amorphous Al2O3/amorphous InGaZnO4 heterostructure, model's only O atom bonded to two Al in the amorphous Al2O3 in a stack by PBEsol on HSE06 geometries (remark: atoms' shifts narrowly missed their lab check; one small model of the interface; the band offset between the layers probably has the wrong sign) → initial-state XPS shift of the O 1s line relative to its mean position within the amorphous InGaZnO4 -1.64 eV
pristine Mo(110), ordered monolayer of the alcohol C18H38O (R-OH → RO* + ½ H2, R = octadecyl), 4.09 molecules per nm², 2 per cell by BEEF-vdW on rev-vdW-DF2 geometries (remark: this kind of calculation missed its lab check; such changes were mostly too negative) → change in work function after coating (Δφ) -1.88 eV
clean NiAl(110), Al atom (bonded to 2 C and Cl, and to Ni of the surface) of intact adsorbed AlMe2Cl, coverage 1.08 per nm² by PBEsol ΔSCF on r2SCAN+rVV10 geometries (remark: not checked against measurements) → vacuum-referenced Al 2p3/2 BE shift (adsorbate-free substrate's work function added) from the vapor-phase Me2AlCl value for Al with bonds to 2 C and Cl -3.07 eV
an interstitial O2 molecule in amorphous In-Ga-Zn oxide (In:Ga:Zn = 1:4:1), at a site beside a void where it rests at charge 0 as a triplet O2 molecule, with O bonded to no metal, and O bonded to In at 2.62 Å by DD-PBE0 (remark: a learned potential made the glass; not checked against measurements, and a related check on crystals missed; one site in one model) → E_CBM - E(−/2−) 1.29 eV
amorphous InGaZnO4 of low density (5.53 g/cm³), O atom (neighbours Zn at 2.02 Å (which has 3 O), In at 2.14 Å (5 O), In at 2.26 Å (5 O), In at 2.30 Å (6 O); 2.39 Å from the defect) at an O vacancy holding one H (charge +1; as H on metal; the missing O was bonded to 1 In and 2 Zn; nearest metals Zn at 1.5 Å, Zn at 1.6 Å, In at 2.5 Å, Ga at 2.9 Å and Zn at 3.4 Å) by HSE06 ΔSCF on r2SCAN geometries (remark: not checked against measurements; a learned potential made the glass; without the cell's charged background, about 0.2 eV higher per unit of positive charge) → O 1s BE shift vs. mean O BE of the defect-free film -0.28 eV
Sc5Sn3 [P63/mcm], r2SCAN structure by PBEsol + Boltzmann transport with a constant mean free path (remark: the same calculation in r2SCAN missed its lab check; a component's sign depends on the scattering that is assumed) → low-field ordinary Hall constant at 295 K for a field applied along the a direction (positive if hole-like) -6.59 ×10⁻¹⁰ m³/C, 295 K low-field ordinary Hall coefficient (B along c, electrons negative, holes positive) -5.34 ×10⁻¹⁰ m³/C, low-field ordinary Hall constant at 295 K, averaged over field directions (positive if hole-like) -6.17 ×10⁻¹⁰ m³/C
V_O in amorphous In-Ga-O (In:Ga = 1:1 at. ratio), mean over sites by DD-PBE0 (remark: a learned potential made the glass; not checked against measurements; some of its traps are shallow in r2SCAN, and may ionise in a larger cell) → E_CBM - E(2+/0) 0.12 eV, position of the +2/0 charge-state transition below the conduction band bottom, once each charge state has taken any downhill hop 0.06 eV, thermodynamic +2/0 transition level measured down from the CBM, both charges on a single site 0.41 eV
N DB with two Ga back bonds and one Al back bond near the Si3N4/Al0.25Ga0.75N interfaces on the polar faces, 0.8 Å into the Al0.25Ga0.75N from interface 2, the N face, (000-1), of Al0.25Ga0.75N against Si3N4, total charge +1, reaction: N-H + H on an anion → bare N + H2 by DFT-HSE06 (remark: one path at one site in one model; an end point may not be fully relaxed; more than one step, with one saddle converged; a lower spin state wasn't relaxed; not checked against measurements) → transition-state energy relative to an isolated neutral dangling bond, gas-phase H2 and a hole at the valence-band maximum of Al0.25Ga0.75N -0.21 eV